First-principles data

Cs2RbFeF6 in Fm-3m, neutral Rb interstitial, 30-atom cell | DFT-r2SCAN | total magnetic moment per cell: 14 Bohr magnetons | maximum spin magnetic moment on a single atom: 4.109 Bohr magnetons
Ca4GeSe5 in I4, neutral F interstitial, 30-atom cell, from the pure elements | DFT-HSE06 (remark: doubtful: it includes the strain energy of another functional's geometry) | defect formation energy: -2.34 eV
Co3Si, (100) film, about 8 Å thick, with Fe for the outermost Co | DFT-HSE06 | electronic density of states near the Fermi level (within about 0.2 eV): 0.309 states/eV per atom | spin polarization near the Fermi level: -7.57 %
BaSrGa2Al2 in P4mm, neutral H interstitial, 24-atom cell, from the pure elements | PET-OMat-S (machine-learned potential) | defect formation energy: -0.32 eV
Ca5Pd4Ag(101) surface in P4/mmm, 3.4 Å film | DFT-HSE06 (remark: doubtful) | electronic density of states near the Fermi level (within about 0.2 eV): 0.472 states/eV per atom
LaHf2Ir2 in I4/mmm | r²SCAN+SOC | average volume per atom: 22.4 Å3/atom
Cs2RbNbOF5(100) surface in I4mm, 13.3 Å film | DFT-PBEsol (remark: doubtful: the average over energy may be far from the value at the Fermi level itself, and can even change the other way) | electronic density of states near the Fermi level (within about 0.2 eV): 0.614 states/eV per atom
Ag2Nb2Se5S in Amm2 | DFT-HSE06 (remark: doubtful: it includes the strain energy of another functional's geometry) | E_f: -0.68 eV atom⁻¹
VHf4TaC6 in P1, neutral C vacancy (next to 4 Hf and 2 V), 36-atom cell | DFT-HSE06 | electronic density of states near the Fermi level (within about 0.4 eV): 0.200 states/eV per atom
Co2Si in Pnma | mBEEF | electronic density of states near the Fermi level (within about 0.4 eV): 0.637 states/eV per atom | spin polarization near the Fermi level: -15.76 % | maximum spin magnetic moment on a single atom: 1.036 Bohr magnetons
HfZr3N in Pm-3m | DFT-r2SCAN | lattice parameter a: 4.549 Å | crystal density: 8.222 g/cm^3 | mean nearest-neighbor separation: 2.463 Å | mean N–neighbor distance (6 nearest neighbors): 2.275 Å
Ir7Al in Fm-3m, neutral Ir antisite on the Al site, 32-atom cell | DFT-HSE06 | electronic density of states near the Fermi level (within about 0.4 eV): 0.532 states/eV per atom
Nb4AsP3 in Pc, neutral Nb vacancy (next to 2 As and 4 P), 32-atom cell, from the pure elements | DFT (LDA) (remark: doubtful: it includes the strain energy of another functional's geometry) | defect formation energy: 4.54 eV
Y3Pt2AgIn3 in P31m | DFT-r2SCAN | electronic density of states near the Fermi level (within about 0.4 eV): 0.467 states/eV per atom
Ir2In3 in P-3m1 | DFT-r2SCAN | E_f: -0.22 eV atom⁻¹
SrMg2Bi2(100) surface in C2/m, 9.8 Å film | v2-sregTM | calculated E_gap: 0.00 eV
Cs2PtCl2Br2 in Pmm2, neutral Br vacancy, 28-atom cell | DFT-HSE06 | calculated max. energy gap near E_F: 2.394 eV | calculated highest occupied to lowest unoccupied eigenvalue gap: 2.394 eV | total magnetic moment per cell: 1 Bohr magnetons | maximum spin magnetic moment on a single atom: 0.587 Bohr magnetons
La9Ga4 in I4/m | DFT-r2SCAN | electronic density of states near the Fermi level (within about 0.4 eV): 0.941 states/eV per atom
HfW2TiO8 in Imm2, (100) surface, 10.1 Å film | DFT-HSE06 (remark: doubtful: it includes the strain energy of another functional's geometry) | specific surface energy: 0.91 J/m^2
SrCuGaN in P4/nmm | DFT-PBEsol | K_0: 85 GPa
Sb2Se in P-3m1, neutral Sb antisite on the Se site (6-fold site), 36-atom cell | HSE06+D3(BJ) | calculated highest occupied to lowest unoccupied eigenvalue gap: 0.000 eV
Co4PdAl5(101) surface in P4/mmm, 5.5 Å film | DFT-r2SCAN | vacuum work function: 4.09 eV
Ta3Pd in Pm-3n, neutral Ta vacancy, 32-atom cell, Pd-rich | MACE-MPA-0 (machine-learned potential) | defect formation energy: 2.28 eV
Al2Se3 in P3m1, two-dimensional structure, 1 layer | sX-LDA | calculated min. direct gap: 2.321 eV; vs experiment: bulk Al2Se3 (wurtzite, P63mc): band gap = 3.1 eV (298 K)
GaBNP(11-20) surface in P3m1, 4.8 Å film | DFT-PBEsol | ionization potential: 5.46 eV
HfZrSbAs in P-3m1, neutral Sb interstitial, 32-atom cell, from the pure elements | DFT-PBEsol | defect formation energy: 4.30 eV
Sc3Ga2Al3N8 in P3m1, substitutional In on the Ga site (site 2 of 2), 1 in 6 | DD-r²SCANH | calculated max. energy gap near E_F: 4.059 eV | calculated highest occupied to lowest unoccupied eigenvalue gap: 4.059 eV
ScAuO3 in Cmmm, neutral Li at an interstitial site, 30-atom cell | BEEF-vdW | total magnetic moment per cell: 0.999 Bohr magnetons | maximum spin magnetic moment on a single atom: 0.437 Bohr magnetons
Yb4Ni8Sn3Pb in P4/mmm | TPSS (remark: doubtful) | electronic density of states near the Fermi level (within about 0.4 eV): 0.629 states/eV per atom
KAg3ZrS4 in P-43m | MACE-MPA-0+D3(BJ) (machine-learned potential) | average volume per atom: 26.5 Å3/atom
AuNiSb in F-43m, substitutional Ag on the Au site, 1 in 8 | SCAN+rVV10 | electronic density of states near the Fermi level (within about 0.4 eV): 0.518 states/eV per atom
SrRuP2O8 in C2/m | CAM-B3LYP | calculated highest occupied to lowest unoccupied eigenvalue gap: 5.357 eV | maximum spin magnetic moment on a single atom: 1.336 Bohr magnetons